Computed values

rhombohedral Ca₃Ni₇B₂ (space group R-3m)
functional: r²SCAN
α²F-weighted log-average phonon energy from r2SCAN: 23.4 meV
r2SCAN product λ⟨ω²⟩ of EPC constant and mean square phonon frequency: 145 meV²

h-TiAl₂
functional: r²SCAN
α²F-weighted log-average phonon energy from r2SCAN: 28.3 meV
r2SCAN product λ⟨ω²⟩ of EPC constant and mean square phonon frequency: 174 meV²

orthorhombic W₂CoB₂ (space group Immm)
functional: r²SCAN
α²F-weighted log-average phonon energy from r2SCAN: 29.1 meV
defect-free London length λL with the r2SCAN functional: 51 nm
ξ_clean (r²SCAN): 3579 nm
r2SCAN product λ⟨ω²⟩ of EPC constant and mean square phonon frequency: 540 meV²

monoclinic Ti₆N₅ (space group C2/m)
functional: r²SCAN
α²F-weighted log-average phonon energy from r2SCAN: 39.5 meV
defect-free London length λL with the r2SCAN functional: 71 nm
ξ_clean (r²SCAN): 92 nm
r2SCAN superconducting gap anisotropy on the Fermi surface: 54 %
r2SCAN product λ⟨ω²⟩ of EPC constant and mean square phonon frequency: 1127 meV²

tetragonal YCoGa₃Ge (space group I4mm)
functional: r²SCAN
α²F-weighted log-average phonon energy from r2SCAN: 13.4 meV
r2SCAN product λ⟨ω²⟩ of EPC constant and mean square phonon frequency: 94 meV²

V₂AlC MAX phase (space group P6₃/mmc)
functional: r²SCAN
α²F-weighted log-average phonon energy from r2SCAN: 33.2 meV
defect-free London length λL with the r2SCAN functional: 56 nm
ξ_clean (r²SCAN): 1680 nm
r2SCAN product λ⟨ω²⟩ of EPC constant and mean square phonon frequency: 643 meV²

orthorhombic ZrIrSi (space group Pnma)
functional: r²SCAN
α²F-weighted log-average phonon energy from r2SCAN: 16.8 meV
defect-free London length λL with the r2SCAN functional: 88 nm
ξ_clean (r²SCAN): 53 nm
r2SCAN superconducting gap anisotropy on the Fermi surface: 28 %
r2SCAN product λ⟨ω²⟩ of EPC constant and mean square phonon frequency: 330 meV²

trigonal Ir₃Si₂ (space group P-3m1)
functional: r²SCAN
α²F-weighted log-average phonon energy from r2SCAN: 16.5 meV
r2SCAN product λ⟨ω²⟩ of EPC constant and mean square phonon frequency: 109 meV²